compound, symmetry, theory, range-separation parameter μ [Å⁻¹]
RuSbS, P21/c, a fit to the RPA's screening (on r2SCAN's bands), 1.39